Experiment gives AgCN (R3m) a formation enthalpy of 146 kJ/mol (298 K). Within PET-OMAD-S+D3(BJ) (machine-learned potential), AgCN (space group P6mm) (remark: doubtful: it relaxed to a cell whose proportions differ from the given one's by over 8%) is found to have a formation energy from the elements of 0.6 eV/atom.
tetragonal AsHfLa (space group P4/nmm) was studied in DFT-PBEsol, where its formation energy from the elements equals -0.9 eV/atom.
tetragonal Ba3O4Pt (space group I4/mmm) was studied in rSCAN (remark: doubtful: it includes the strain energy of another functional's geometry), where its formation energy from the elements equals -2.2 eV/atom.
orthorhombic GaInNb (space group Cmcm) was studied in BEEF-vdW, where its formation energy from the elements equals -0.1 eV/atom.